Relaxed structures from a DFT study of the gas-phase abstraction Sb(N(CH3)2)3 + NH2 → Sb(CH3NCH2)(N(CH3)2)2 + NH3

They can include metastable forms and fragments. Learned potentials proposed many of the starting structures.

The reactants' complex (6 C, 20 H, 4 N and 1 Sb atoms, doublet), relaxed in ωB97X-D3(BJ):
31
pbc="F F F"
Sb 0.187 0.867 1.187
C 0.004 -1.949 0.098
H 0.539 -2.918 0.127
H 0.296 -1.426 -0.823
H -1.081 -2.18 0.041
N 0.363 -1.154 1.252
C -0.043 -1.768 2.503
H 0.255 -1.132 3.35
H 0.458 -2.746 2.63
H -1.138 -1.951 2.565
C 1.035 2.205 -1.308
H -0.015 2.537 -1.254
H 1.281 2.054 -2.377
H 1.674 3.038 -0.943
N 1.207 0.973 -0.565
C 2.569 0.484 -0.582
H 2.637 -0.452 -0.005
H 2.887 0.264 -1.618
H 3.3 1.205 -0.158
C -1.709 0.059 -2.224
H -2.038 -0.972 -2.461
H -2.328 0.742 -2.839
H -0.652 0.176 -2.503
N -1.878 0.349 -0.829
C -3.213 0.125 -0.352
H -3.29 0.401 0.711
H -3.953 0.711 -0.933
H -3.492 -0.942 -0.465
N 1.689 0.993 2.548
H 1.911 1.92 2.886
H 2.54 0.487 2.339
